Calculated properties

With DD-RSH-CAM, we obtain for Ca(Sn) in ordered inverse spinel Zn₂SnO₄ (P4₁22) a distance from the Ca atom to its nearest neighbour, O (charge -1) of 2.19 Å, a displacement of the Ca atom from the lattice site (charge -1) of 0.05 Å, a distance from the Ca atom to its nearest neighbour, O (charge -2) of 2.21 Å and a displacement of the Ca atom from the lattice site (charge -2) of 0.07 Å.

Calculations on Ca(Zr) in ZrO₂ (P4₂/nmc) with HSE06 yield a distance from the Ca atom to its nearest neighbour, O (charge 0) of 2.23 Å, a displacement of the Ca atom from the lattice site (charge 0) of 0.04 Å, a distance from the Ca atom to its nearest neighbour, O (charge -2) of 2.27 Å and a displacement of the Ca atom from the lattice site (charge -2) of 0.00 Å.

Calculations on Ca(Zr) in orthorhombic PbZrO₃ with HSE06 yield a distance from the Ca atom to its nearest neighbour, O (charge 0) of 2.25 Å, a displacement of the Ca atom from the lattice site (charge 0) of 0.12 Å, a distance from the Ca atom to its nearest neighbour, O (charge -2) of 2.23 Å and a displacement of the Ca atom from the lattice site (charge -2) of 0.07 Å.